r²SCAN run on Ag3AsS4 (space group Pmn2_1, orthorhombic) finished: calculated Eg (direct) = 0.85 eV, calculated SOC-corrected band gap = 0.84 eV
r²SCAN0 run on ordered Ba0.5Sr0.5O2 (space group P1, triclinic), spin-paired calculation finished: calculated Eg (direct) = 6.09 eV, ρ_calc = 5.14 g/cc
HSE run on AuIn5Se8 (space group P-42m, tetragonal) finished: calculated Eg (direct) = 0.97 eV
HSE run on Li4Mn3Fe3Nb2O16 (space group P1) finished: calculated Eg (direct) = 2.62 eV